Simulation summary

vdW-DF2 predicts that monoclinic Be<sub>2</sub>Zn<sub>3</sub>CdSe<sub>2</sub>Te<sub>4</sub> [C2] has an electron effective mass of 0.09 m_e. r²SCAN+D3(BJ) predicts that orthorhombic InAsS<sub>3</sub> [Cmc2<sub>1</sub>] has an electron effective mass of 0.43 m_e. MGGAC gives orthorhombic LiAgS [Cmme] an electron effective mass of 0.47 m_e. GGA-PBEsol gives monoclinic TeSe<sub>3</sub>O<sub>8</sub> [C2] an electron effective mass of 0.96 m_e. PBEsol+D3 predicts that tetragonal RbK2CuSe2 [I4/mmm, no. 139] has an electron effective mass of 0.35 m_e. SOGGA gives YNbO4 [P2/c] an electron effective mass of 1.85 m_e. SCAN gives CuGaS2 [R-3m] an electron effective mass of 0.31 m_e. When CuGaS2 (I-42d) is measured, the electron mass is 0.13 m_e (phase-shift-difference). r²SCAN predicts that tetragonal SrNa<sub>2</sub>SiTe<sub>4</sub> [I-42m] has an electron effective mass of 0.39 m_e. TPSS predicts that Li2SiSSe2 [Imm2] has an electron effective mass of 0.44 m_e. LDA gives ZnSc2SnN4 [I-4] an electron effective mass of 0.55 m_e. BEEF-vdW predicts that orthorhombic Rb<sub>2</sub>NaAgTiSe<sub>4</sub> [C222] has an electron effective mass of 1.48 m_e. LDA predicts that RbAlTe2 [I4/mcm] has an electron effective mass of 0.32 m_e. r²SCAN predicts that tetragonal CaCuN [P4<sub>2</sub>/mmc] has an electron effective mass of 0.17 m_e. WC predicts that RhSc3S6 [R-3] has an electron effective mass of 0.97 m_e. r²SCAN gives BeZnGe2As4 [I-4] an electron effective mass of 0.21 m_e. r²SCAN predicts that triclinic Mg<sub>5</sub>ZnTeS<sub>2</sub>Se<sub>3</sub> [P1] has an electron effective mass of 0.22 m_e. EV93 gives hexagonal Ba<sub>7</sub>CaO<sub>8</sub> [P-6m2] an electron effective mass of 0.63 m_e. MS2 predicts that cubic NbCoSi [F-43m] has an electron effective mass of 0.24 m_e. GGA-PBEsol predicts that Sc4InN5 [Immm] has an electron effective mass of 0.29 m_e. rVV10 predicts that TaNb2Te6H3 [Cm] (remark: doubtful) has an electron effective mass of 0.47 m_e. TASK gives monoclinic CsMgAs [C2/m] an electron effective mass of 0.29 m_e. HISS predicts that rhombohedral KBrCl<sub>2</sub> [R-3m] has an electron effective mass of 0.96 m_e. HSE predicts that tetragonal B<sub>4</sub>P<sub>2</sub>AsSb [P-4m2] has an electron effective mass of 0.30 m_e. LDA predicts that MgBiAsO4 [Cm] has an electron effective mass of 0.50 m_e.